crystal, space group, functional, density of states at the Fermi level [per eV per atom]
Ag₂V₃SbS₆, "Amm2, orthorhombic", r2SCAN, 0.55
Nb₄Ru₇Ge₆, "Im3̄m, cubic", r2SCAN, 0.59